DFT results

[DFT-PBE] tetragonal TiNbN₂ (#123), +2% uniaxial strain along [100], other dimensions held (remark: doubtful): E_strain = 5.167 meV/atom